Simulation summary

compound & symmetry & system & theory & remark & result \\
\hline
MgBi$_2$O$_6$ & P$\bar{3}$1m & - & LAK & - & volume 13.1 Å³ per atom \\
Ta4WMo3 & C2/m & - & EAM (force field) & - & bulk modulus 223 GPa \\
ordered In$_{0.5}$Al$_{0.5}$Se$_{0.25}$S$_{0.75}$ & C2/m & C2/m ordering, 60% unlike pairs & PBEsol & - & volume 25.1 Å³ per atom \\
Rb3AuGe4 & Pmmn & - & HSE06 & - & calculated band gap 1.39 eV \\
FeCoSn & P6$_3$/mmc & - & r2SCAN & - & volume 14.3 Å³ per atom \\
In$_3$Se$_2$S & P3m1 & under 3 GPa & HSE06+D3 & - & calculated band gap 1.37 eV \\
C$_8$H$_{20}$Cu$_2$I$_2$N$_4$S$_4$ & P$\bar{1}$ & (010)-plane biaxial strain: +1.5% & LDA & - & calculated band gap 2.05 eV \\
Ga2O6BrCl & R3m & - & PBEsol & - & hole mass (harmonic mean over directions) 2.689 m_e; shear modulus (Hill average) 10.12 GPa; Young's modulus (Hill average) 25.21 GPa; elastic constant C11 45.55 GPa; elastic constant C12 17.66 GPa \\
C$_{28}$H$_{14}$O$_6$ & P2$_1$/c & - & HSE06+D3(BJ) & - & calculated band gap 1.04 eV \\
Hf$_2$VCr$_2$N$_5$ & R3m & - & r2SCAN & doubtful: the cells may differ in a second way, such as a distortion that only some of them made, so their differences needn't come from the stated change & net moment 0.20 μB per atom \\
C$_7$H$_5$NO$_5$ & P$\bar{1}$ & (100)-plane biaxial strain: -0.8% & rVV10 & - & calculated smallest direct gap 2.330 eV \\
Li$_2$SnO$_3$ & Cmc2$_1$ & - & rigid-ion Morse (force field) & doubtful: it relaxed to a cell whose proportions differ from the given one's by over 8%; without LO-TO splitting & top optical phonon 770 cm⁻¹ \\